Calculated properties

Ir3Rh4Zn (space group C2/m) by DFT (r2SCAN) → bulk modulus K 290 GPa